| Compound | System | Functional | Remark | Core-level shift (CLS) of Al 2p3/2 relative to aluminum coordinated to 3 C in the free AlMe3 molecule [eV] | Initial-state part of the Al 2p3/2 shift (relative to Al bonded to 3 C in gaseous AlMe3) [eV] | Final-state (screening) part of the Al 2p3/2 shift (relative to Al bonded to 3 C in gaseous AlMe3) [eV] |
|---|---|---|---|---|---|---|
| a-Al$_2$O$_3$ (7.2 F/nm²) | Al atom (bonded to 2 C, and to F of the surface) of intact adsorbed AlMe3, θ = 0.90 nm⁻² | r²SCAN ΔSCF on r²SCAN+rVV10 geometries | not checked against measurements; one small patch, and a learned potential made the glass; the surface is metastable, as it has a lower form; partly dissociated, with a bond stretched by over 18%; at best metastable, as a reacted form is lower; a bond of the surface opens | 1.32 | 2.12 | -0.80 |